First-principles data

Calculations on an Se_As substitution at an As dangling-bond site (one As, one Ga and one In back-bond) near the Al2O3/As-terminated In0.5Ga0.5As(001) interface (at a depth of 0.9 Å in In0.5Ga0.5As, measured from interface 1 between its upper As-terminated (001) face and Al2O3) with TASK (remark: one site in one model; includes a wider rearrangement of the stack; the same calculation in HSE06 missed its lab check) yield a thermodynamic charge-state transition energy (0/-2) from the valence band top of In0.5Ga0.5As of 0.23 eV.
Calculations on an O atom (bonded to 1 Ga and 2 Zn; 3.35 Å from the defect) at interstitial H (charge -1; as H on metal; nearest metals Zn at 1.6 Å, Ga at 1.8 Å, Zn at 2.9 Å, Ga at 3.0 Å and Ga at 3.3 Å) in amorphous In-Ga-Zn-O (In:Ga:Zn = 1:1:2) with r²SCAN (remark: such values missed their lab check; a learned potential made the glass; usually not the lowest form at this charge; includes a lasting rearrangement of the glass) yield a ¹⁷O C_Q of -3.66 MHz and a ηQ of 0.83.